Within r2SCAN meta-GGA, Cr substituting for Fe (site 2 of 2) in Fe6PtPd (space group P4/mmm) (1 in 24) is found to have an average DOS within approximately ±0.4 eV of the Fermi level of 0.860 states/eV per atom, a near-EF spin polarization of -58.35 %, a net spin magnetic moment per cell of 72.12 Bohr magnetons and a maximum local spin moment of 3.035 Bohr magnetons.

The point defect Ag_Nb^{0} (site 1 of 2) in Nb3Ag (space group P2/m) (32-atom supercell) was studied in DFT (PBEsol), where its average DOS within approximately ±0.4 eV of the Fermi level equals 0.824 states/eV per atom.